DFT results

Cl-for-Al substitution at the Σ5 (310)[001] symmetric tilt grain boundary in NiAl of CsCl type, solute swapped for an Al atom 1.0 Å from the plane of the boundary, one per 0.78 nm² of boundary area | DFT-r2SCAN (remark: not checked against measurements; the solute relaxes over 1 Å off that site) | solute binding energy relative to a substitutional site in bulk NiAl, negative if bound: -2.09 eV